Computed values

## the first transition state in the aqueous cleavage of the Ge-Si bond of Ge(SiH3)(OH)2-SiH3 (a cluster model of SiGe) by F⁻, 2 further explicit waters, etchant at 1 mol/L, associative path; at this point: Ge-F forms
ωB97M-V/SMD//B3LYP-D4 results
WBI of the Ge–Si bond to the leaving group: 0.95
IAO charge on the central Ge atom: 0.86 e
IAO charge q(Si) of the leaving atom: 0.43 e
Wiberg bond index of the forming Ge–F bond: 0.14

## wurtzite zinc oxide (P6$_3$mc), In substituting for Zn neighboring the Zn vacancy, charge +1, spin 1, about Cs symmetry, nucleus: In with 4 O at 1.99 to 2.14 Å, part of the defect, 4.57 Å from the atom with the most spin
PBEsol on HSE06 geometries results
remark: the isotropic part lacks core polarization
indium-115 isotropic HFC constant: -9.81 MHz
¹¹⁵In anisotropic HF coupling A$_{aniso}$ (A∥ = A$_{iso}$ + 2A_aniso): 0.39 MHz